When the reaction O-HfCl3* + H2O → O-HfCl2(OH)* + HCl (co-reactant's ligand exchange; following O-H* + HfCl4 → O-HfCl3* + HCl; the grafted Hf is bonded to one O and two OH of the surface) on (0001)-oriented α-Al2O3 with a hydroxylated surface, 15.3 bridge-bonded OH per nm² (surface supercell of 1.37 nm²) is calculated with ωB97M-V//r2SCAN+rVV10 (remark: not checked against measurements), the adsorption energy of the reactant before it reacts (negative values mean binding) is -0.73 eV, the net reaction energy including product desorption, from separated reactants to separated products is 0.38 eV, the E(adsorbed products) − E(separated reactants), before desorption is -0.09 eV and the energy required to desorb the gaseous product is 0.47 eV.

When Ni incorporated on the B sublattice (NiB) in c-boron phosphide is calculated with DFT-HSE06 (remark: this method missed its lab check on levels), the 0–0 transition energy for hole capture starting from charge state -1 is 1.12 eV, the lattice relaxation energy for hole capture by the -1 charge state is 0.12 eV, the mean phonon energy ħω for hole capture at q = -1 is 81 meV, the Huang–Rhys factor (lower bound) for hole capture in the -1 charge state is 1.5, the ΔEb (classical, nonradiative hole capture, q = -1) is 2.10 eV and the luminescence band maximum for radiative capture of a hole by the defect with charge -1 is 1.00 eV.

We ran binary-encounter-Bethe (BEB) theory on Hartree-Fock orbitals with an ωB97M-V threshold on gaseous CFCl2Br (name: bromodichlorofluoromethane) (remark: not checked against measurements) and found that its total electron-impact ionization cross section at 100 eV is 11.5 Å², its total electron-impact ionization cross section at 200 eV is 9.21 Å², its total electron-impact ionization cross section at 500 eV is 5.44 Å² and its total electron-impact ionization cross section at 1000 eV is 3.31 Å².

When an O atom (bonded to 4 In; 3.22 Å from the defect) at interstitial H (charge -1; as a hydroxyl; nearest metals Zn at 2.5 Å, In at 2.6 Å, In at 2.8 Å, In at 2.9 Å and In at 2.9 Å) in amorphous oxide of In and Zn in the atomic ratio 5:1 is calculated with LAK on r2SCAN geometries (remark: such values missed their lab check; a learned potential made the glass; it may ionize in a larger cell; metals trap two of the electrons, and in HSE06 such forms are almost never as stable as charge +1; includes a lasting rearrangement of the glass), the ¹⁷O quadrupole coupling C_Q (eQV_zz/h) is 2.57 MHz.

When the reactant-side complex along the gas-phase abstraction path from CoCl2 + SiH3 to CoCl + SiH3Cl (spin triplet) is calculated with ωB97X-D3(BJ), the entropy relative to the separated reactants at 298 K and 1 bar is -131.3 J/(mol K), the Co–Si distance for the extra bond between the two reactants is 2.34 Å, the Co-Si Mayer bond order (extra bond between the reactants) is 0.70, the q_Hirshfeld (first reactant fragment) is -0.14 e and the sum of atomic spin populations over the first reactant is 2.18.

We ran HSE06 on r2SCAN+rVV10 geometries on the (011) head-to-tail 90° domain wall in ferroelectric orthorhombic Hf0.75Zr0.25O2 (Pca21) (a twin that exchanges b and c, by the operation (-a,c,b), cations ordered with one Zr in each 12-atom cell) (remark: not checked against measurements) and found that its DW energy is 586.2 mJ/m² and its domain-wall migration barrier for a one-step shift of the whole wall, with O staying in its cation tetrahedron is 85.8 mJ/m².

When the reaction CHC(C)CHCHC* → CHCHC* + CHCC* on Si-terminated NiSi2(111) is calculated with optB88-vdW//rev-vdW-DF2 (remark: the same calculation in rev-vdW-DF2 missed its lab check; the surface itself rearranges), the intrinsic activation energy of the surface step, from the adsorbed reactant is 1.02 eV.

We ran DFT-r2SCAN on an O atom (of a hydroxyl; neighbours In at 2.11 Å (which has 6 O), In at 2.24 Å (6 O); H at 0.983 Å; 0.98 Å from the defect) at interstitial H (charge -1; as a hydroxyl; nearest metals In at 2.4 Å, In at 2.5 Å, Ga at 2.9 Å, Ga at 2.9 Å and In at 3.1 Å) in amorphous phase of In-Ga-Zn-O with 4:2:3 cation stoichiometry (remark: not checked against measurements; a learned potential made the glass; it may ionize in a larger cell; metals trap two of the electrons, and in HSE06 such forms are almost never as stable as charge +1; includes a lasting rearrangement of the glass; without the cell's charged background, about 0.2 eV higher per unit of positive charge; with the core hole its sign may differ) and found that its O 1s BE shift (initial state only) vs. mean O BE of the defect-free film is -0.06 eV and its initial-state O 1s core-level binding energy shift relative to the same atom in the defect-free structure is 0.06 eV.

When an O atom (bonded to 4 In; 2.78 Å from the defect) at interstitial H (charge -1; as H on metal; nearest metals In at 1.8 Å, In at 2.2 Å, In at 2.8 Å, In at 3.4 Å and In at 3.5 Å) in amorphous In2O3 is calculated with DFT-r2SCAN (remark: not checked against measurements; a learned potential made the glass; usually not the lowest form at this charge; without the cell's charged background, about 0.2 eV higher per unit of positive charge; with the core hole its sign may differ), the O 1s BE shift (initial state only) vs. mean O BE of the defect-free film is -0.15 eV and the initial-state O 1s core-level binding energy shift relative to the same atom in the defect-free structure is -0.01 eV.

When γ-MoNi3 (top surface (001), transport within that plane at right angles to [100], monocrystalline, completely diffuse boundary scattering, cell chosen with a < b) is calculated with r2SCAN + a Boltzmann size-effect model (remark: not checked against measurements; its bulk resistivity comes from a calculation that missed its lab check), the 295 K resistivity of a square nanowire, 5 nm × 5 nm cross-section is 15.9 μΩ cm, the 295 K resistivity of a square nanowire, 10 nm × 10 nm cross-section is 12.9 μΩ cm and the 295 K resistivity of a square nanowire, 20 nm × 20 nm cross-section is 11.4 μΩ cm.

When the etch step (*Si)Si(OH)3 + OH(g) → *Si• + Si(OH)4(g) (OH• breaking the last Si-Si back bond; once the site has reacted with 2 H2O) on dimer-reconstructed Si(100)-(2×1) surface with each dimer atom capped by one H (cell area 1.18 nm²) is calculated with HSE06-D3(BJ)//r2SCAN+rVV10 (remark: not checked against measurements), the reaction energy ΔE = E(separated products) − E(separated reactants) is -2.90 eV.

We ran scalar-relativistic r2SCAN on an isolated system of one neutral titanium atom and one neutral barium atom (lowest-energy spin-unrestricted solution found) and found that its expectation value of the total spin-squared operator S² at r = 0.7 Å is 0.00, its expectation value of the total spin-squared operator S² at r = 0.8 Å is 0.00, its expectation value of the total spin-squared operator S² at r = 0.9 Å is 0.00, its expectation value of the total spin-squared operator S² at r = 1 Å is 2.02, its expectation value of the total spin-squared operator S² at r = 1.1 Å is 2.01 and its expectation value of the total spin-squared operator S² at r = 1.2 Å is 6.01.

When thermal ALD of rhodium on Rh(111) with RhCp(CO)2 as the precursor and (CH3)2NNH2 as the co-reactant (doses: 10 Pa for 2 s then 100 Pa for 10 s, with 5 s purges) is calculated with a mean-field microkinetic model on r2SCAN+rVV10//rev-vdW-DF2 (worse than guessing on published processes) (remark: this model missed its lab check; the model has no sink for the precursor's carbon, so any that stays limits growth; the slab's lower magnetic state isn't used; no growth of Rh, with solid C favoured; that may be false, as this functional puts deposition too far uphill), the net Rh GPC at 200 °C is 0.00 atoms/nm², the net Rh GPC at 300 °C is 0.00 atoms/nm² and the net Rh GPC at 400 °C is 0.00 atoms/nm².

When GaMe3 adsorbed on hydroxylated β-Ga2O3(010), with 5.8 terminal OH and 5.8 bridging OH per nm² (coverage 0.73 per nm², intact) is calculated with HSE06-D3//r2SCAN+rVV10 (remark: not checked against measurements), the ΔE_ads (negative means binding) is -1.08 eV.

We ran RPBE on rescaled r2SCAN geometries on a suspended 0.78 nm diameter [100]-oriented nanowire of tetragonal tantalum phosphide (I41md) (wire stoichiometry Ta5P5, 10 atoms in the 1D unit cell) and found that its N(EF) is 0.359 states/(eV atom).

When RP-phase Sr5Ti4O13 ((001) film at -1% biaxial strain, space group Ccce, the ideal Ruddlesden-Popper cell's axes a ≤ b) is calculated with DFT (LDA) (remark: the same calculation in r2SCAN+rVV10 missed its lab check; r2SCAN+rVV10 missed a lab check of how strain shifts anatase's soft mode), the wavenumber of the soft transverse optical phonon polarised along a is 122 cm^-1, the soft-mode frequency (E ∥ b) is 122 cm^-1, the polar soft-mode frequency ωSM along c is 190 cm^-1, the soft-mode share of the a-axis lattice permittivity is 0.13, the soft-mode share of the b-axis lattice permittivity is 0.13 and the soft-mode dielectric strength normalised to the sum over all polar phonons (E ∥ c) is 0.22.

We ran DFT-r2SCAN on an In atom (with a share of the trapped electrons; neighbours O at 2.09, 2.17, 2.31, 2.42 and 2.45 Å; nearest metal In at 3.03 Å; 1.65 Å from the defect) at an O vacancy (charge 0; the missing O was bonded to 2 In and 1 Ga; nearest metals In at 1.5 Å, In at 1.6 Å, Ga at 2.9 Å, Ga at 3.1 Å and In at 3.4 Å) in amorphous In-Ga-Zn oxide (In:Ga:Zn = 3:1:2) (remark: such values missed their lab check, which had only other elements; a learned potential made the glass; it may ionize in a larger cell; includes a lasting rearrangement of the glass; the sign means little, as η is near 1) and found that its ¹¹⁵In NMR quadrupolar coupling parameter C_Q is -247 MHz and its asymmetry parameter η of the electric field gradient tensor is 0.79.

When the bimolecular gas-phase abstraction step CH3 + SiH3N(CH3)2 → CH4 + SiH2N(CH3)2 is calculated with PW6B95-D3(BJ)//ωB97X-D3(BJ), the ΔrH(298 K) is -75.0 kJ/mol.

When gaseous In(NH3)⁻ (triplet, in loosely held pieces, anion of: ammineindium) is calculated with PBE0-D3(BJ)//ωB97X-D3(BJ) (remark: the singlet is spin-contaminated, so the true gap is probably about twice this), the S–T gap E_singlet − E_triplet (without ZPVE) is 0.16 eV.

We ran r2SCAN on r2SCAN+rVV10 geometries on an O atom (in ClMoO; bonded to Mo, and to Ru of the surface) of reacted MoOCl4 (split into ClMoO (on Ru) and 3 × Cl (on Ru)) on adsorbate-free Ru (0001) facet (surface coverage 0.99 nm⁻²) (remark: other products may be lower) and found that its O Bader charge (ground state) is -0.90 e, its final-state Bader charge of O, including the core-hole charge is -0.66 e and its ΔN_Bader of the adsorbate (core-hole state minus ground state, overestimates charge transfer) is 0.90.

When CH3O(ads) on Br-precovered Mo(110) with an Br areal density of 6.2 × 10^14 cm⁻² (A = 1.12 nm²) is calculated with RPBE//rev-vdW-DF2 (remark: the same calculation in rev-vdW-DF2 missed its lab check on clean surfaces), the reaction energy to form it from the gases CH4, H2O and H2 is 0.62 eV and the E_ads − E_ads(clean surface), positive if weaker is 0.31 eV.

When one Kr atom in Si36O75H6 model of amorphous SiO2 with a 1:6 OH-to-Si ratio is calculated with r2SCAN+rVV10 (remark: not checked against measurements; the glass is a bond-switching model), the ΔE_sol (free gas → lowest-energy site, negative if exothermic, median over 5 cells) is -0.30 eV and the solution energy E_sol including ZPE at the lowest-energy site (vs. the free gas, negative = bound, median of 5 cells) is -0.29 eV.

When Lu-substituted AlN in the layered hexagonal phase, kept flat, with Lu at 8.33% cation-site occupancy (εxx = εyy = +2% referred to the wurtzite phase's (0001) plane, one SQS realization, Al44Lu4N48) is calculated with r2SCAN+rVV10 (remark: not checked against measurements), the energy relative to the wz film is 259.7 meV per formula unit.

We ran PBEsol on rescaled r2SCAN geometries on a freestanding 1.19 nm (111) film of cubic tungsten (Im-3m) ([1-21] transport, 13 ML slab, 300 K) (remark: not checked against measurements) and found that its ballistic electrical conductance per unit transverse length is 7.24 G₀/nm, its G_ballistic/A is 0.474 ×10¹⁵ S/m², its per-area ballistic conductance ratio (G/A)/(G/A)_bulk is 0.501 and its σ/σ_bulk in the constant relaxation time approximation with τ = τ_bulk is 0.230.

When the gas-phase dissociative electron attachment e⁻ + SO(OH)2 → SO2(OH)⁻ + H (parent molecule: sulfurous acid) is calculated with r2SCAN-D4//ωB97X-D3(BJ) (remark: not checked against measurements), the 0 K thermochemical threshold energy is 0.43 eV.

When V_O near the interfaces of a HfO2/SiO2 bilayer on Si(001) (0.1 Å into the amorphous HfO2 from interface 2, the first interface of SiO2 with HfO2, at a site bonded to 2 Hf + 1 Si) is calculated with DFT-HSE06 (remark: one site in one model; the defect moves or rebonds away from this site), the net magnetic moment (spin only) in charge state +2 is 0.00 Bohr magnetons and the closest Si···Hf approach across the vacancy at charge state +2 is 3.40 Å.

When an O vacancy in amorphous In-Ga-Zn oxide (In:Ga:Zn = 3:1:1) (168-atom sample no. 7) is calculated with DFT-HSE06 (remark: a learned potential made the glass; not checked against measurements; the highest saddle's energy is only estimated; corrected for the glass's own relaxation), the percolation barrier for migration, referenced to the deepest site, charge +2 is 0.84 eV.

When the Σ9 [1-10] ATGB with (111) and (-1-15) boundary planes in Ag (fcc) is calculated with RPBE (remark: not checked against measurements; may depend on the cell's size), the ideal work of separation is 0.91 J/m^2.

When Pb solute at the Σ7(321)[-111] STGB of fcc Au (solute on the Au site 0.6 Å away from the interface plane, boundary area of 0.95 nm² per solute atom) is calculated with DFT-r2SCAN (remark: this method missed its lab check), the dopant or impurity segregation energy, bulk Au substitutional site as zero (negative if trapped) is -0.41 eV.

We ran HSE06-D3(BJ) on r2SCAN+rVV10 geometries on an AbA AbA-stacked WSe2 bilayer at 0° twist (under a normal load of 8 GPa, stacking sequence read from the bottom, uppercase = anion) (remark: not checked against measurements; sensitive to the layer spacing, which this method didn't relax) and found that its H − H(AbA BcB) is 433.41 meV per unit cell.

We ran HSE06 on r2SCAN geometries on an In atom (with a share of the trapped electrons; neighbours O at 2.08, 2.14, 2.17 and 2.50 Å; nearest metal Ga at 2.55 Å; 2.19 Å from the defect) at an O vacancy (charge 0; the missing O was bonded to 1 In and 2 Ga; nearest metals Ga at 1.6 Å, In at 2.2 Å, Ga at 3.1 Å, Ga at 3.7 Å and In at 3.8 Å) in amorphous oxide of In and Ga in the atomic ratio 1:1 (remark: such values missed their lab check, which had only other elements; a learned potential made the glass) and found that its ¹¹⁵In NMR quadrupolar coupling parameter C_Q is -370 MHz and its asymmetry parameter η of the electric field gradient tensor is 0.11.

We ran transition-state theory on r2SCAN+rVV10 on the reaction N-H* + HfCl4 → N-HfCl3* + HCl on β-Si3N4(0001) with a mixed termination of Si-H at 6.0 nm⁻² and NH at 6.0 nm⁻² (surface cell area 1.50 nm², p = 10 Pa) (remark: this method missed its lab check on sticking probabilities; a lower path may exist; with estimated vibrations) and found that its log10 of the first-order pre-exponential factor for reaction of the adsorbed species in s⁻¹ at 250 °C is 11.4 and its log10 of the forward rate constant from the adsorbed state (s⁻¹) at 250 °C is -9.7.